{"compound": "Ba2ZrTiO6", "space_group": "Fm-3m", "method": "RPBE", "remark": "doubtful: it includes the strain energy of another functional's geometry", "E − E(P4/mmm) [meV per atom]": -11.19}